gaseous Zr(MeCp)⁻, triplet, anion of: (methylcyclopentadienyl)zirconium
functional: ωB97X-D3(BJ)
center-to-ligand d_min(Zr–C): 2.438 Å
longest Zr–C distance from the central atom to a ligand: 2.444 Å

gaseous Zr(MeCp)(OMe), name: methoxo(methylcyclopentadienyl)zirconium
functional: ωB97X-D3(BJ)
center-to-ligand d_min(Zr–C): 2.445 Å
longest Zr–C distance from the central atom to a ligand: 2.558 Å
interatomic distance d(Zr-O): 1.944 Å
MeCp-Zr-O angle: 174 degrees